DFT results

1. Cs2AgBr7 [I4/mmm]: GGA-PBEsol (remark: doubtful) hole mass (harmonic mean over directions) 0.289 m_e
2. Ta5Au7 [C2/m], at the lattice parameters of V5Au7: r²SCAN mean distance to the nearest neighbour 2.812 Å, mean distance from the Ta site to its 12 nearest neighbours 2.848 Å